Computed values

Ir4ScY3 in P4/mmm, no. 123 / DFT-HSE06 / calculated bandgap energy: 0.00 eV